Calculated properties

With HSEsol, we obtain for trigonal KNaCu₂TeSe [P-3m1] (+5.4% shear deformation between [11-20] and [1-100]) a theoretical band gap of 0.53 eV.
Calculations on monoclinic C₄H₉Cl₂F₃O₃PSeSb [P2₁/c] with r2SCAN+D3(BJ) yield a density of 2.302 g/cm³, a mean distance to the nearest neighbour of 1.414 Å, a lattice constant a of 10.90 Å and a lattice constant c of 12.20 Å.
With rVV10, we obtain for monoclinic VPtSe₂Te₂ [Cm] (up-up-down spin configuration) a net moment of 0.06 μB/atom.
With hybrid DFT (HSE06), we obtain for ReNb2WSe8 [P-6m2] a density of states within about 0.4 eV of the Fermi level of 0.369 states/eV per atom.
With DFT (PBEsol), we obtain for tetragonal Mg-Sn-Al compound Mg₆SnAl [P4/mmm] an elastic constant C33 of 81.88 GPa, a Poisson's ratio (Hill average) of 0.287, a longitudinal speed of sound in a polycrystal of 5.215 km/s, a transverse speed of sound in a polycrystal of 2.851 km/s and an elastic Debye temperature of 341.3 K.
Calculations on trigonal TaNbInSi (tantalum niobium indium silicide) [P-3m1] with DFT (r2SCAN) yield an energy of formation of -0.03 eV/atom.
With hybrid DFT (HSE06), we obtain for YRu3AlAs [P-6m2] an energy of formation of -0.56 eV/atom.
With DFT (PBEsol), we obtain for 2H-LiTaS₂ (under uniaxial strain of -1% in the [1-100] direction) (remark: doubtful) a mean electron mass of 0.45 m_e.
With hybrid DFT (HSE06), we obtain for trigonal Fr₂KI₃ (francium potassium iodide) [P-3m1] (17% unlike-species pairs, P3m1 ordering) a density of 4.227 g/cm³, a mean distance to the nearest neighbour of 3.822 Å, a lattice constant a of 5.414 Å and a lattice constant c of 26.80 Å.
Calculations on hexagonal CaCdOS [P6₃mc] (under uniaxial strain of +0.5% in the [0001] direction) with DFT (LDA) yield a volume of 18.5 Å³/atom.
With PET-OMAD-S (machine-learned potential), we obtain for Nb6C5N [P-31m] (-1.5% biaxial strain in the (0001) plane) an energy relative to the unstrained cell of 9.389 meV/atom and a mean in-plane stress, positive in tension of -9.469 GPa.
With MACE-MPA-0 (machine-learned potential), we obtain for triclinic InAl₂B₂As₅ [P1] (50% unlike-species pairs, P1 ordering) a volume of 20.5 Å³/atom.
With DFT (r2SCAN), we obtain for NbSn3S5Se3 [Cm] (at 0.5 GPa) a volume of 24.5 Å³/atom.
Calculations on triclinic C₉H₅N [P-1] (-1.5% (001) biaxial strain) with r2SCANh yield a theoretical band gap of 3.55 eV.
Calculations on monoclinic BaMnSb₂O₈ [C2/m] (parallel (FM) spin order) with DFT (LDA) yield a net moment of 0.25 μB/atom.
With DFT (r2SCAN), we obtain for orthorhombic Eu₂BiSb₂ (europium bismuth antimonide) [Immm] (remark: doubtful: it includes the strain energy of another functional's geometry) an energy of formation of -0.94 eV/atom.
Calculations on trigonal Ba₃Ta₂CrO₉ (barium tantalum chromium oxide) [P-3m1] (under uniaxial strain of +2% in the [0001] direction) with DFT (LDA) yield a theoretical band gap of 0.00 eV.
With hybrid DFT (HSE06), we obtain for trigonal Ac₂O₃ (actinium oxide) [P-3m1] (-2% (0001) biaxial strain) a theoretical smallest direct gap of 5.326 eV, a hole mass (harmonic mean over directions) of 1.090 m_e, an energy relative to the unstrained cell of 10.60 meV/atom and a mean in-plane stress, positive in tension of -4.787 GPa.
Calculations on cubic Nb-W-Cr compound NbWCr₂ [Fm-3m] with DFT (r2SCAN) yield a lattice constant a of 6.089 Å, a density of 11.20 g/cm³ and a mean distance to the nearest neighbour of 2.637 Å.
With MVS, we obtain for tetragonal Sr₂LaRuO₆ (strontium lanthanum ruthenium oxide) [P4/mmm] (lattice fixed to that of Sr₂ScRuO₆) a theoretical band gap of 0.00 eV.
Calculations on rhombohedral MgCd₂ZnTe₄ (magnesium cadmium zinc telluride) [R3m] (-1.5% (0001) biaxial strain) with DFT (r2SCAN) yield a lattice constant a of 4.469 Å, a lattice constant c of 90.33 Å, a density of 5.260 g/cm³, a mean distance to the nearest neighbour of 2.742 Å, a shortest distance from Cd to its first shell of neighbours of 2.795 Å and a longest distance from Cd to its first shell of neighbours of 2.829 Å.
Calculations on monoclinic BaCaCu₈As₄ (barium calcium copper arsenide) [C2/m] with DFT (PBEsol) yield an energy of formation of -0.34 eV/atom.
Calculations on hexagonal Ti₄AlSiC₂ [P-6m2] with DFT (PBEsol) yield a density of states within about 0.2 eV of the Fermi level of 0.384 states/eV per atom.
With vdW-DF-C09, we obtain for trigonal InCuTiCl₆ (indium copper titanium chloride) [P312] (remark: doubtful: the gap is so narrow that the bands may be inverted) a mean electron mass of 2.19 m_e.
With hybrid DFT (HSE06), we obtain for a sheet of Ge2Bi2S5 a theoretical band gap of 1.17 eV.
Calculations on orthorhombic Ag₂ZnSnS₂Te₂ [Ama2] with MACE-MPA-0 (machine-learned potential) yield a shear modulus (Hill average) of 7.71 GPa, a Young's modulus (Hill average) of 21.60 GPa, a highest zone-centre vibration of the computed cell of 243.0 cm⁻¹, an energy relative to the Fmm2 order of 55.11 meV/atom, a Poisson's ratio (Hill average) of 0.401 and a longitudinal speed of sound in a polycrystal of 2.976 km/s.
Calculations on monoclinic TiSnPtS₆ (titanium tin platinum sulfide) [Cm] with rev-vdW-DF2 yield a volume of 20.2 Å³/atom.
Calculations on monoclinic Ni-Fe-Co compound Ni₃Fe₂Co [Cm] with MEAM (force field) yield a bulk modulus of 188 GPa.
With DFT (PBEsol), we obtain for C11b Cr₂Al [I4/mmm] a volume of 12.2 Å³/atom.
Calculations on cubic Ba-Sr-Ag-Bi compound BaSrAgBi [F-43m] (+2% biaxial strain in (111), no Poisson relaxation) with PET-OMAD-S (machine-learned potential) yield an energy relative to the unstrained cell of 5.818 meV/atom and a mean in-plane stress, positive in tension of 1.332 GPa.
Calculations on cubic W-Co-Pt compound WCo₄Pt [F-43m] with DFT (PBEsol) yield a bulk modulus of 287 GPa.
With DFT (r2SCAN), we obtain for rhombohedral Y-Ru-Cu compound Y₂Ru₃Cu [R-3m] (+1.2% (0001) biaxial strain) a density of states within about 0.2 eV of the Fermi level of 1.046 states/eV per atom, an energy relative to the unstrained cell of 4.723 meV/atom and a mean in-plane stress, positive in tension of 3.464 GPa.